Within DFT-r2SCAN, Ag2SeO3 (silver(I) selenite) [P2_1/c, No. 14] is found to have a ⟨q_Bader⟩(Ag) of 0.67 e, a ⟨q_Bader⟩(Se) of 2.00 e and a ⟨q_Bader⟩(O) of -1.11 e. Within r2SCAN+rVV10, C24H32N4O6 [P-1, No. 2] is found to have a ⟨q_Bader⟩(C) of 0.39 e, a ⟨q_Bader⟩(H) of 0.11 e, a ⟨q_Bader⟩(O) of -1.25 e and a ⟨q_Bader⟩(N) of -1.32 e. Within r2SCAN+rVV10, C8H2Br4S2 [C2/c, No. 15] is found to have a ⟨q_Bader⟩(C) of -0.10 e, a ⟨q_Bader⟩(H) of 0.10 e, a ⟨q_Bader⟩(S) of 0.36 e and a ⟨q_Bader⟩(Br) of -0.02 e. Rb2SrP2O7 [C2/c, No. 15] was studied in DFT-r2SCAN, where its ⟨q_Bader⟩(Rb) equals 0.88 e, its ⟨q_Bader⟩(Sr) equals 1.70 e, its ⟨q_Bader⟩(P) equals 3.85 e and its ⟨q_Bader⟩(O) equals -1.59 e. Re2SbO6 [C2/c, No. 15] was studied in DFT-r2SCAN, where its ⟨q_Bader⟩(Re) equals 2.37 e, its ⟨q_Bader⟩(Sb) equals 2.04 e and its ⟨q_Bader⟩(O) equals -1.13 e. Within DFT-r2SCAN, LiEu2IrO6 [P2_1/c, No. 14] is found to have a ⟨q_Bader⟩(Li) of 0.91 e, a ⟨q_Bader⟩(Eu) of 2.01 e, a ⟨q_Bader⟩(Ir) of 2.08 e and a ⟨q_Bader⟩(O) of -1.17 e. Within r2SCAN+rVV10, KMgAsO4·6H2O [Pmn2_1, No. 31] is found to have a ⟨q_Bader⟩(K) of 0.89 e, a ⟨q_Bader⟩(Mg) of 1.78 e, a ⟨q_Bader⟩(H) of 0.63 e, a ⟨q_Bader⟩(As) of 2.80 e and a ⟨q_Bader⟩(O) of -1.31 e. Ti2FeNiPt2Ga2 [P-4m2] was studied in DFT-r2SCAN, where its ⟨q_Bader⟩(Ti) equals 1.48 e, its ⟨q_Bader⟩(Fe) equals -0.09 e, its ⟨q_Bader⟩(Ni) equals -0.38 e, its ⟨q_Bader⟩(Pt) equals -1.58 e and its ⟨q_Bader⟩(Ga) equals 0.33 e. Within DFT-r2SCAN, Pr4(SeO3)2(SeO4)F6 [C2/c] is found to have a ⟨q_Bader⟩(Pr) of 2.41 e, a ⟨q_Bader⟩(Se) of 2.39 e, a ⟨q_Bader⟩(O) of -1.19 e and a ⟨q_Bader⟩(F) of -0.82 e. Ti6IrTe2 [P-62m] was studied in DFT-r2SCAN, where its ⟨q_Bader⟩(Ti) equals 1.07 e, its ⟨q_Bader⟩(Ir) equals -2.82 e and its ⟨q_Bader⟩(Te) equals -1.79 e. Within r2SCAN+rVV10, Cs2RbScBi2 [Ibam, No. 72] is found to have a ⟨q_Bader⟩(Cs) of 0.69 e, a ⟨q_Bader⟩(Rb) of 0.69 e, a ⟨q_Bader⟩(Sc) of 1.51 e and a ⟨q_Bader⟩(Bi) of -1.79 e. Sr2CuAs2 [C2/m, No. 12] was studied in r2SCAN+rVV10, where its ⟨q_Bader⟩(Sr) equals 1.39 e, its ⟨q_Bader⟩(Cu) equals -0.14 e and its ⟨q_Bader⟩(As) equals -1.32 e.